PtCoO₂(01-12) contact to InGaP₂(100) [zincblende (110)] by r2SCAN+rVV10 with HSE06 band edges (remark: this method failed a lab check: a barrier's change between two metals on one substrate) → n-type Schottky barrier 0.85 eV, p-type Schottky barrier 0.93 eV
Si→Al substitution at the Ti₅Si₃(10-11)/Si(001) junction interface, sheet concentration of 1.69×10¹⁴ atoms/cm² by DFT-r2SCAN (remark: another sort of site lies lower; a nearly equal site gives another shift; the contact is strongly strained; an idealized interface; this method failed its lab check) → relative energy (Si site in bulk-like Ti₅Si₃ vs. main interface site) 1.72 eV